Calculated properties

- tetragonal DyYNi₃P₃O (space group P4/nmm): Meep, on r²SCAN wire grid polarizer contrast ratio at 193 nm 37.3 dB, transmission of the wire grid at 193 nm 26 %